First-principles data

Q: What does r2SCAN give for laurite (RuS2)?
A: The volumetric mass density is 6.144 g/cm³, the average nearest-neighbor distance is 2.243 angstrom, the lattice constant a is 5.632 angstrom and the average distance from Ru to its 6 nearest neighbors is 2.360 angstrom.
Measurements on it find a density of 6.248 g/cm³ (laurite, X-ray density) and a = 5.57 Å (C2 (pyrite type)).

Task: estimate the HSEsol result for ZrTi2C3(1 1 0) surface [I4/mmm, no. 139] (8.9 Å slab) (remark: doubtful: it includes the strain energy of another functional's geometry).
Answer: specific surface energy 1.80 J/m²

Task: estimate the r2SCAN+SOC result for Cu substituting for Au in LaYAuZn [F-43m] (1 in 8) (remark: doubtful: it includes the strain energy of another functional's geometry).
Answer: energy of substitution 1.43 eV

Q: What does vdW-DF-cx give for a neutral P-on-Al antisite (next to 4 P) in Al5NP4 [I-4] (30-atom cell)?
A: The net spin magnetisation per cell is 0.000 μB and the maximum atom-resolved spin moment is 0.000 μB.

Q: What does optB88-vdW give for Zr(Ti) in Ti2WAl [Fm-3m, no. 225] (1/16 substitution) (remark: doubtful: it includes the strain energy of another functional's geometry)?
A: The energy of substitution is 0.50 eV.

Q: What does r2SCAN give for a neutral Sr interstitial in Sr3PbTe4 [P4/mmm] (32-atom cell)?
A: The maximum host-atom displacement is 3.502 angstrom.

Task: estimate the r2SCAN+rVV10+SOC result for Ta(In) in Bi2Te3-type In2Te3 (1/14 substitution).
Answer: electronic density of states near the Fermi level (within about 0.4 eV) 0.242 states/eV per atom

Q: What does r2SCAN give for Bi substituting for Te (4-fold site) in K6InTe4Cl [P63mc] (1 in 16)?
A: The lattice constant a is 11.40 angstrom, the c lattice constant is 8.106 angstrom, the average distance from the dopant atom to the nearest neighboring atom is 2.863 angstrom and the volume change per atom is 0.655 %.